First-principles data

prereaction complex for the ligand exchange Nb(CH₃)₃Cl₂(g) + BH₃(g) → NbH(CH₃)₃Cl(g) + BH₂Cl(g), multiplicity: singlet by ωB97X-D3(BJ) → Mayer bond order for the additional inter-reactant C-B bond 1.02, Hirshfeld fragment charge (first reactant) 0.15 e